Cs₂AgAuS₂ (space group Ama2) / HISS+SOC (remark: doubtful: it includes the strain energy of another functional's geometry) / total energy with respect to the P-6m2 configuration with 0% unlike-atom pairs -1.661 meV per atom
WMoSe4 (space group Amm2) / SevenNet-0+D3(BJ) (machine-learned potential) / total energy with respect to the P-6m2 configuration with 0% unlike-atom pairs 1.235 meV per atom
Hf₄TeS (space group Pmma) / PET-OMAD-S (machine-learned potential) / total energy with respect to the P-6m2 configuration with 0% unlike-atom pairs 44.81 meV per atom
WMoS₄ (space group Pmma) / BEEF-vdW (remark: doubtful: it includes the strain energy of another functional's geometry) / total energy with respect to the P-6m2 configuration with 0% unlike-atom pairs -2.227 meV per atom
K₂AgAuS₂ (space group P-6m2), P-6m2-ordered, unlike-pair fraction 50% / PBEsol / total energy with respect to the P-6m2 configuration with 0% unlike-atom pairs 3.731 meV per atom